Simulation summary

| crystal | symmetry | case | experiment | theory | remark | result |
|---|---|---|---|---|---|---|
| BaYb2NiO5 | #71 | under uniaxial strain of -0.75% in the [001] direction | - | HSE | 4f moments left out | largest local spin magnetic moment μ_spin 1.698 μB; total energy per atom referenced to zero strain 0.510 meV/atom; uniaxial stress (tension positive) -1.564 GPa |
| InCuTiCl6 | #149 | -1.5% biaxial strain parallel to (0001) | - | HSE | - | mean atomic volume 27 Å^3/atom |
| SrBi2O6 | #162 | under 2.5 GPa | SrBi2O6 (P-31m) at ambient pressure: optical gap 1.93 eV (diffuse reflectance) | MS-PBEl | - | theoretical E_gap 1.6 eV |
| Sc2InTe | P63/mmc | - | - | GGA-PBEsol | without LO-TO splitting | top zone-centre optical mode 243 cm^-1 |
| MoRu12 | #204 | - | - | GGA-PBEsol | - | mean atomic volume 14 Å^3/atom |
| PbAs | C2/m | - | - | r2SCAN-L | - | density of states within about 0.4 eV of the Fermi energy 0.206 states/eV per atom |
| KPF6 | #148 | +1.8% [0001]/[11-20] shear strain | - | HSE | - | average electron effective mass 0.59 m_e |
| MnTe2 | #12 | - | - | HSE | - | net magnetization 1.0 μB per atom |
| IrPd2NiSi4 | #6 | - | - | SevenNet-l3i5 (machine-learned potential) | - | mean atomic volume 14 Å^3/atom |
| UN2O4Br4 | #2 | - | - | TM | - | theoretical direct gap Eg,dir 1.613 eV |
| VCo2Ge | #225 | - | - | PBEsol+DMFT | - | largest long-lived d-shell local moment in the paramagnetic state 0.560 μB; largest instantaneous d-electron local moment 1.849 μB; quasi-particle mass in units of the bare band mass 1.887 |
| Ca2Co2Cu | #71 | parallel magnetic moments | - | AM05 | - | density of states within about 0.4 eV of the Fermi energy 1.056 states/eV per atom; near-EF spin polarization -44.88 %; largest local spin magnetic moment μ_spin 1.057 μB |